Crystal & Case & Method & Remark & Result \\
\hline
hexagonal La₂O₃ & Ge incorporated on the La sublattice, in the q = -1 charge state & r2SCAN & - & La Bader charge (mean of 2 atoms, 3.5 Å from defect centre) 2.09 e; Bader charge of one O atom 3.8 Å from the defect center -1.36 e; Bader charge of one La atom 3.8 Å from the defect center 2.10 e; La Bader charge (mean of 2 atoms, 3.9 Å from defect centre) 2.10 e \\
extra lanthanum atom in sp² amorphous BN & charge state +1, averaged over cells & r2SCAN & the glass is a bond-switching model & Bader charge of lanthanum (La) at the beginning of the diffusion hop 2.02 e; net spin moment at the start of migration 0 μB; minimum La–neighbour separation at the beginning of the migration path 2.39 Å; E_strain of the glass (initial state of migration) 1.77 eV \\
single interstitial La atom in a-Ta₃₆Si₁₄N₅₀ & starting positions at the largest voids, after relaxation, mean over sites & r2SCAN & a learned potential made the glass & Bader effective charge of La at its stable site, positive for electron loss 1.81 e; volume enclosed by the zero-flux surfaces around La at its equilibrium site 18.6 Å3; magnetic moment of La at its equilibrium site 0.0 μB; equilibrium distance between La and the closest atom 2.41 Å \\